At the DFT-r2SCAN level, Hf2Se5 (space group P21/m) shows a volume per atom of 25.6 A^3/atom.

At the DFT-r2SCAN level, AlSnTe (space group R-3m) shows a volume per atom of 33.5 A^3/atom.